Task: estimate the r²SCAN+rVV10 result for SrZnIn₂Se₄ (Cmc2₁).
Answer: ΔH_f -1.0 eV atom⁻¹